formula, method, remark, result, experimental value
P-3m1 Sb2Te(0001) on Cm ScAl3N4(010) [wurtzite (11-20)], r2SCAN+rVV10, -, minimum interfacial distance 2.23 Å; interface dipole potential 0.68 eV, -
PtSeS/MoSeTe bilayer, r2SCAN+rVV10 with HSE06 band edges, this method failed a lab check: barrier for holes, hole barrier from MoSeTe into PtSeS 1.520 eV, -
ErAu2/α-Ga2O3 (0001), r2SCAN with HSE06 band edges, this method failed its lab check; 4f levels left out, electron injection barrier -0.13 eV; hole injection barrier 4.75 eV, -
V3Rh/diamond (110), r2SCAN with HSE06 band edges, this method failed its lab check, electron injection barrier 4.20 eV; hole injection barrier 1.10 eV, -
W (110) coating on matlockite-type LaOBr (001), r2SCAN+rVV10, this method failed a lab check: a work of adhesion's change between two substrates, work of separation 0.49 J/m2; work of adhesion (limited to the metal's work of cohesion) 0.49 J/m2; Young contact angle θY 151 degrees, -
amorphous P0.8Sc0.2O2.3/GaN insulator-semiconductor interface, r²SCAN, a learned potential made the glass, insulator mass density ρ 2.219 g/cm³; high-frequency dielectric constant of the insulator 2.248, -
NiAl/AlN (0001), r2SCAN with HSE06 band edges, this method failed its lab check, electron injection barrier 2.58 eV; hole injection barrier 3.03 eV, -
Pt/CdTe (001), r2SCAN with HSE06 band edges, this method failed a lab check: a barrier's change between two contacts on one III–V crystal; this method failed a lab check: a barrier's change between two nitrides or other such compounds on Si or Ge, electron injection barrier 0.34 eV; hole injection barrier 0.91 eV, "Pt on CdTe: Schottky barrier for electrons = 0.89 eV (300 K, n-type; average where reported values spread), Schottky barrier for holes = 1.03 eV"
Pm-3m LaPd3(111) on R-3m RbLuO2(0001), r2SCAN+rVV10, -, minimum interfacial distance 3.43 Å; interface dipole potential 2.30 eV, -
ZrW2 on InGaP2(110), r2SCAN with HSE06 band edges, this method failed its lab check, electron injection barrier 0.68 eV; hole injection barrier 1.06 eV, -
Cd3Zr deposited on amorphous SiO2, r2SCAN with HSE06 band edges, a learned potential made the glass; doubtful, hole injection barrier 5.619 eV, -
ZnGa2Te4 (100) [I-4]/ThOSe (001) [P4/nmm] stack, r2SCAN+rVV10, -, work of separation 0.25 J/m2; minimum interfacial distance 3.49 Å; interface dipole potential -0.60 eV, -